Pd2Si (P-62m, #189), 0.2 at.% excess Si; PBEsol + transition-state theory with r2SCAN vibrations (remark: the same calculation in r2SCAN missed its lab check on diffusion in compounds; the vibrations may not be converged with the k-points; the crystal distorts easily, so it may depend on the cell; may be far off, as the crystal is nearly unstable; a lower path may exist); log10 D_Pd (cm²/s) at 100 °C, ∥ c, net transport, not tracer -25.0; log10 D_Pd (cm²/s) at 300 °C, ∥ c, net transport, not tracer -17.3; log10 D_Pd (cm²/s) at 400 °C, ∥ c, net transport, not tracer -15.2